First-principles data

When PuO₂(1 1 0) (Fm3̄m) (PuO₂-terminated, with PuO₂ beneath) is calculated with r2SCAN, the out-of-plane displacement of outer plutonium atoms (positive away from the slab centre) is -0.16 Å and the out-of-plane displacement of outer oxygen atoms (positive away from the slab centre) is -0.06 Å.
We ran DD-RSH-CAM on Pt on Ga's site in β-Ga2O3 (C2/m) (site 4i at 0.34 0 0.19) (remark: further charges may be stable) and found that its (+/2+) level relative to the valence band maximum is 1.00 eV, its (+/2+) level's depth below the conduction band minimum is 4.73 eV, its (0/+) level relative to the valence band maximum is 4.28 eV, its (0/+) level's depth below the conduction band minimum is 1.45 eV, its (−/0) level relative to the valence band maximum is 5.06 eV and its (−/0) level's depth below the conduction band minimum is 0.67 eV.
We ran r2SCAN with HSE06 band edges on an Ag-site vacancy (V_Ag) in AgPO₃ (P2₁/c) (remark: further charges may be stable) and found that its (−/0) level relative to the valence band maximum is 1.16 eV and its (−/0) level's depth below the conduction band minimum is 2.66 eV.
When a S-site vacancy (V_S) in Mg₂GeS₄ (Pnma) (Wyckoff 8d, x = 0.17, y = 0.52, z = 0.25, optimal growth conditions for forming this defect) is calculated with r2SCAN with HSE06 band edges (remark: further charges may be stable), the formation energy (charge +2, Fermi level at VBM) is -0.80 eV, the formation energy (charge +1, Fermi level at VBM) is 0.28 eV and the formation energy (charge 0, Fermi level at VBM) is 1.49 eV.
We ran r2SCAN+rVV10 on the Bi–Zn antisite pair in Ba₂Zn₂Bi₂O (P6₃/mmc) (charge: 0) and found that its site-exchange energy for two neighboring atoms is 2.51 eV.
When thortveitite-type In₂Si₂O₇(0 1 0) (In-terminated, with 2 O beneath) is calculated with r2SCAN, the E_surf is 1.44 J/m2.
We ran r2SCAN on the (0001) surface of Ho2CF2 (P-3m1) (ending in F over Ho, from the bulk band edges) (remark: 4f levels left out) and found that its valence band maximum below the vacuum level is 4.04 eV.
We ran RPA+ on r2SCAN's orbitals on diffusion of interstitial H in zinc-blende ZnS (-1 charge state) (remark: this method missed its lab check) and found that its migration energy for three-dimensional diffusion is 1.05 eV.
When diffusion of interstitial Ag in GaSb (+1 charge state) is calculated with RPA+ on r2SCAN's orbitals, the migration energy for three-dimensional diffusion is 0.25 eV.
We ran HSE06 on a defect pair of Mg on the B site and Mg on the B site (Mg_B–Mg_B) in h-BN (P6₃/mmc) (remark: Mg_B–Mg_B can rearrange into a lower defect) and found that its (2−/0) level relative to the valence band maximum is 3.00 eV and its (2−/0) level's depth below the conduction band minimum is 2.55 eV.
We ran r2SCAN+rVV10 with HSE06 band edges on C on the P site (C_P) in K₅AuP₂ (P6₃/mmc) (defect formation energy minimized over growth conditions) and found that its formation energy (charge +1, Fermi level at VBM) is 2.79 eV, its formation energy (charge 0, Fermi level at VBM) is 3.39 eV and its formation energy (charge -1, Fermi level at VBM) is 4.73 eV.
We ran HSE06 on diffusion of interstitial Br in fluorite-type CaF₂ (-1 charge state) and found that its (1 1 1) in-plane migration barrier is 0.29 eV.
When K on the Ba site (K_Ba) in BaGaAlTe₄ (P4/nbm) is calculated with r2SCAN+rVV10 with HSE06 band edges, the (−/0) level relative to the valence band maximum is 0.07 eV and the (−/0) level's depth below the conduction band minimum is 1.59 eV.
We ran r2SCAN with HSE06 band edges on a N self-interstitial (Nᵢ) in Zr₃O₃N₂ (Cm) (defect formation energy minimized over growth conditions) (remark: further charges may be stable) and found that its energy of defect formation with the Fermi level at the gap centre is 3.02 eV.
We ran r2SCAN+rVV10 with HSE06 band edges on N vacancy in PNF2 (Cmc21) (in the growth that favours it most) and found that its energy of defect formation with the Fermi level at the gap centre is 2.20 eV.
We ran r2SCAN+rVV10 with HSE06 band edges on antisite S on the Se sublattice (S_Se) in PdGeSeS₂ (C2/m) (defect formation energy minimized over growth conditions) and found that its energy of defect formation with the Fermi level at the gap centre is 0.08 eV.